Calculated properties

Task: estimate the HSE06 on r2SCAN geometries result for a Zn atom (bonded to 4 O at 1.91 to 2.22 Å) in a-InGaZnO4 (low density, 5.24 g/cc) (non-defective cell, melt-quench realization 6) (remark: such values missed their lab check; a learned potential made the glass).
Answer: quadrupole coupling C_Q of ⁶⁷Zn 27.4 MHz

Task: estimate the DFT (r2SCAN) result for a Zn atom (bonded to 4 O; 3.13 Å from the defect) at interstitial H (charge -1; as H on metal; nearest metals In at 1.9 Å, In at 2.0 Å, Zn at 3.1 Å, Zn at 3.2 Å and In at 3.3 Å) in amorphous In-Ga-Zn-O (In:Ga:Zn = 2:1:2) (remark: such values missed their lab check; a learned potential made the glass; the structure isn't a minimum in HSE06; usually not the lowest form at this charge).
Answer: quadrupole coupling C_Q of ⁶⁷Zn -20.6 MHz and field-gradient asymmetry η 0.72

Task: estimate the HSE06 on r2SCAN geometries result for a Zn atom (bonded to 5 O; to 4 O without the defect; 3.11 Å from the defect) at interstitial H (charge -1; as a hydroxyl; nearest metals Ga at 2.4 Å, In at 2.6 Å, Zn at 2.7 Å, In at 2.7 Å and In at 2.9 Å) in amorphous In-Ga-Zn-O (In:Ga:Zn = 3:1:2) (remark: such values missed their lab check; a learned potential made the glass; metals trap two of the electrons, and in HSE06 such forms are almost never as stable as charge +1; includes a lasting rearrangement of the glass).
Answer: quadrupole coupling C_Q of ⁶⁷Zn 23.0 MHz

Q: What does DFT (r2SCAN) give for a Zn atom (bonded to 4 O; 3.21 Å from the defect) at an O vacancy (charge +2; the missing O was bonded to 1 In, 1 Ga and 2 Zn; nearest metals In at 2.3 Å, Zn at 2.4 Å, Zn at 2.5 Å, Ga at 3.1 Å and Zn at 3.2 Å) in amorphous In-Ga-Zn-O (In:Ga:Zn = 4:1:1) (remark: such values missed their lab check; a learned potential made the glass; includes a lasting rearrangement of the glass)?
A: The quadrupole coupling C_Q of ⁶⁷Zn is -30.6 MHz and the field-gradient asymmetry η is 0.52.

Task: estimate the LAK on r2SCAN geometries result for a Zn atom (bonded to 4 O; to 3 O without the defect; 3.60 Å from the defect) at interstitial H (charge -1; as H on metal; nearest metals Ga at 1.6 Å, Zn at 2.1 Å, Zn at 3.0 Å, In at 3.2 Å and Zn at 3.3 Å) in amorphous In-Ga-Zn-O (In:Ga:Zn = 1:1:2) (remark: such values missed their lab check; a learned potential made the glass; usually not the lowest form at this charge; includes a lasting rearrangement of the glass; the sign means little, as η is near 1).
Answer: quadrupole coupling C_Q of ⁶⁷Zn 23.0 MHz

Task: estimate the DFT (r2SCAN) result for a Zn atom (bonded to 3 O at 1.88 to 1.99 Å) in amorphous oxide of Ga and Zn in the atomic ratio 1:1 (non-defective cell, melt-quench realization 2) (remark: such values missed their lab check; a learned potential made the glass).
Answer: quadrupole coupling C_Q of ⁶⁷Zn 43.9 MHz and field-gradient asymmetry η 0.55

Task: estimate the LAK on r2SCAN geometries result for a Zn atom (bonded to 4 O; 3.10 Å from the defect) at interstitial H (charge -1; as H on metal; nearest metals Zn at 1.6 Å, Zn at 1.8 Å, Zn at 2.3 Å, Zn at 3.1 Å and In at 3.3 Å) in amorphous In-Zn oxide (In:Zn = 1:2) (remark: such values missed their lab check; a learned potential made the glass; usually not the lowest form at this charge; includes a lasting rearrangement of the glass).
Answer: quadrupole coupling C_Q of ⁶⁷Zn 30.1 MHz

Q: What does DFT (r2SCAN) give for a Zn atom (bonded to 3 O; to 4 O without the defect; 2.75 Å from the defect) at an O vacancy (charge +2; the missing O was bonded to 4 Zn; nearest metals Zn at 2.3 Å, Zn at 2.7 Å, Zn at 2.8 Å, Zn at 3.4 Å and Zn at 3.7 Å) in amorphous oxide of Ga and Zn in the atomic ratio 1:5 (remark: such values missed their lab check; a learned potential made the glass)?
A: The quadrupole coupling C_Q of ⁶⁷Zn is 55.5 MHz and the field-gradient asymmetry η is 0.23.

Task: estimate the DFT (r2SCAN) result for a Zn atom (bonded to 4 O at 1.86 to 2.28 Å) in amorphous In-Ga-Zn-O (In:Ga:Zn = 1:3:6) (non-defective cell, melt-quench realization 1) (remark: such values missed their lab check; a learned potential made the glass).
Answer: quadrupole coupling C_Q of ⁶⁷Zn 44.3 MHz and field-gradient asymmetry η 0.41

Q: What does HSE06 on r2SCAN geometries give for a Zn atom (neighbours O at 1.92, 1.97 and 2.04 Å; H at 1.74 Å; nearest metal Zn at 3.02 Å; 1.74 Å from the defect) at an O vacancy holding one H (charge -1; as H on metal; the missing O was bonded to 2 In and 2 Zn; nearest metals Zn at 1.8 Å, Zn at 1.9 Å, In at 2.1 Å, In at 2.5 Å and Zn at 3.6 Å) in amorphous In-Ga-Zn-O (In:Ga:Zn = 4:2:3) (remark: such values missed their lab check; a learned potential made the glass; it may ionize in a larger cell; metals trap two of the electrons, and in HSE06 such forms are almost never as stable as charge +1; the sign means little, as η is near 1)?
A: The quadrupole coupling C_Q of ⁶⁷Zn is -15.4 MHz and the field-gradient asymmetry η is 0.92.

Task: estimate the LAK on r2SCAN geometries result for a Zn atom (bonded to 4 O at 1.86 to 2.05 Å) in amorphous oxide of In and Zn in the atomic ratio 5:1 (non-defective cell, melt-quench realization 2) (remark: such values missed their lab check; a learned potential made the glass).
Answer: quadrupole coupling C_Q of ⁶⁷Zn 29.0 MHz

Q: What does r2SCAN with semicore states give for a Zn atom (bonded to 4 O at 1.91 to 2.09 Å) in amorphous In-Zn oxide (In:Zn = 1:1) (defect-free, quenched sample 4) (remark: such values missed their lab check; a learned potential made the glass)?
A: The quadrupole coupling C_Q of ⁶⁷Zn is 17.1 MHz.

Task: estimate the HSE06 on r2SCAN geometries result for a Zn atom (with a share of the trapped electrons; neighbours O at 1.93, 2.01 and 2.22 Å; nearest metal Ga at 2.37 Å; 4.56 Å from the defect) at an O vacancy holding one H (charge -1; as H on metal; the missing O was bonded to 3 In and 1 Ga; nearest metals In at 1.8 Å, In at 2.4 Å, Ga at 2.6 Å, In at 3.5 Å and In at 3.6 Å) in amorphous In-Ga-Zn-O (In:Ga:Zn = 2:1:1) (remark: such values missed their lab check; a learned potential made the glass; it may ionize in a larger cell; metals trap two of the electrons, and in HSE06 such forms are almost never as stable as charge +1; includes a lasting rearrangement of the glass; the sign means little, as η is near 1).
Answer: quadrupole coupling C_Q of ⁶⁷Zn 27.8 MHz and field-gradient asymmetry η 0.97

Task: estimate the DFT (r2SCAN) result for a Zn atom (bonded to 4 O; 2.52 Å from the defect) at interstitial H (charge -1; as a hydroxyl; nearest metals Zn at 2.5 Å, Zn at 2.6 Å, Zn at 2.6 Å, In at 2.9 Å and In at 2.9 Å) in amorphous In-Ga-Zn-O (In:Ga:Zn = 5:1:3) (remark: such values missed their lab check; a learned potential made the glass; metals trap two of the electrons, and in HSE06 such forms are almost never as stable as charge +1; includes a lasting rearrangement of the glass).
Answer: quadrupole coupling C_Q of ⁶⁷Zn 20.9 MHz and field-gradient asymmetry η 0.49

Q: What does HSE06 on r2SCAN geometries give for a Zn atom (bonded to 5 O at 2.01 to 2.18 Å) in amorphous In-Ga-Zn oxide (In:Ga:Zn = 10:1:1) (defect-free, quenched sample 2) (remark: such values missed their lab check; a learned potential made the glass)?
A: The quadrupole coupling C_Q of ⁶⁷Zn is 25.8 MHz.

Q: What does LAK on r2SCAN geometries give for a Zn atom (bonded to 4 O; to 5 O without the defect; 2.39 Å from the defect) at an O vacancy (charge +2; the missing O was bonded to 2 In and 2 Zn; nearest metals Zn at 2.4 Å, In at 2.4 Å, In at 2.4 Å, Zn at 2.9 Å and Zn at 3.4 Å) in amorphous In-Ga-Zn oxide (In:Ga:Zn = 1:1:4) (remark: such values missed their lab check; a learned potential made the glass)?
A: The quadrupole coupling C_Q of ⁶⁷Zn is 15.6 MHz.

Task: estimate the DFT (r2SCAN) result for a Zn atom (bonded to 4 O; 3.32 Å from the defect) at interstitial H (charge -1; as a hydroxyl; nearest metals Zn at 2.2 Å, In at 2.4 Å, Zn at 2.5 Å, In at 2.6 Å and Zn at 2.6 Å) in amorphous In-Zn oxide (In:Zn = 1:3) (remark: such values missed their lab check; a learned potential made the glass; it may ionize in a larger cell; metals trap two of the electrons, and in HSE06 such forms are almost never as stable as charge +1; includes a lasting rearrangement of the glass).
Answer: quadrupole coupling C_Q of ⁶⁷Zn -7.9 MHz and field-gradient asymmetry η 0.58

Q: What does DFT (r2SCAN) give for a Zn atom (bonded to 4 O and 1 H; to 4 O without the defect; 1.71 Å from the defect) at interstitial H (charge -1; as H on metal; nearest metals Ga at 1.5 Å, Zn at 1.7 Å, Ga at 2.9 Å, Ga at 3.3 Å and Ga at 3.4 Å) in amorphous In-Ga-Zn oxide (In:Ga:Zn = 1:4:1) (remark: such values missed their lab check; a learned potential made the glass; usually not the lowest form at this charge)?
A: The quadrupole coupling C_Q of ⁶⁷Zn is 7.8 MHz and the field-gradient asymmetry η is 0.79.

Task: estimate the DFT (r2SCAN) result for a Zn atom (bonded to 4 O at 1.98 to 2.04 Å) in amorphous oxide of In and Zn in the atomic ratio 1:5 (non-defective cell, melt-quench realization 1) (remark: such values missed their lab check; a learned potential made the glass).
Answer: quadrupole coupling C_Q of ⁶⁷Zn -18.4 MHz and field-gradient asymmetry η 0.54

Q: What does HSE06 on r2SCAN geometries give for a Zn atom (bonded to 4 O; 3.97 Å from the defect) at an O vacancy holding one H (charge -1; as H on metal; the missing O was bonded to 2 In and 2 Zn; nearest metals Zn at 1.8 Å, In at 2.0 Å, Zn at 2.3 Å, In at 2.7 Å and In at 3.7 Å) in amorphous In-Ga-Zn-O (In:Ga:Zn = 5:1:6) (remark: such values missed their lab check; a learned potential made the glass; it may ionize in a larger cell; metals trap two of the electrons, and in HSE06 such forms are almost never as stable as charge +1)?
A: The quadrupole coupling C_Q of ⁶⁷Zn is -23.7 MHz.

Q: What does r2SCAN with semicore states give for a Zn atom (bonded to 4 O at 1.90 to 2.00 Å) in amorphous In-Ga-Zn-O (In:Ga:Zn = 1:3:2) (non-defective cell, melt-quench realization 1) (remark: such values missed their lab check; a learned potential made the glass)?
A: The quadrupole coupling C_Q of ⁶⁷Zn is -18.4 MHz.

Task: estimate the DFT (r2SCAN) result for a Zn atom (bonded to 5 O; 2.71 Å from the defect) at interstitial H (charge -1; as a hydroxyl; nearest metals Zn at 2.4 Å, Ga at 2.4 Å, Zn at 2.4 Å, Zn at 2.7 Å and Zn at 2.7 Å) in amorphous oxide of Ga and Zn in the atomic ratio 1:2 (remark: such values missed their lab check; a learned potential made the glass; metals trap two of the electrons, and in HSE06 such forms are almost never as stable as charge +1).
Answer: quadrupole coupling C_Q of ⁶⁷Zn 24.0 MHz and field-gradient asymmetry η 0.68

Q: What does LAK on r2SCAN geometries give for a Zn atom (bonded to 4 O at 1.91 to 2.26 Å) in amorphous In-Ga-Zn-O (In:Ga:Zn = 1:2:1) (non-defective cell, melt-quench realization 1) (remark: such values missed their lab check; a learned potential made the glass)?
A: The quadrupole coupling C_Q of ⁶⁷Zn is 34.9 MHz.